[r2SCAN+rVV10] KNbH2Cl8 (P-1): mean atomic volume = 23.9 A^3/atom
[r2SCAN+rVV10] MgZnSe2 (Pmn21): mean atomic volume = 24.2 A^3/atom